First-principles data

S trapped at a vacancy in Ru (space group P63/mmc) (S next to 9 Ru, including the vacancy's formation, S taken from S2 gas) was studied in r²SCAN+rVV10 on rescaled r²SCAN geometries (remark: not checked against measurements), where its E$_{sol}$ (no ZPE) equals 1.12 eV and its ZPE-corrected solution energy (ZPE from r2SCAN) equals 1.13 eV.
Within HSE06 on r²SCAN geometries, interstitial Sn in Si-rich a-SiN:H (13 at.% H) (charge +1, Fermi level at the gap centre, ⟨lowest-energy site⟩ averaged over the simulation cells) (remark: not checked against measurements; the glass is a bond-switching model) is found to have an incorporation energy relative to an isolated Sn atom of -0.43 eV.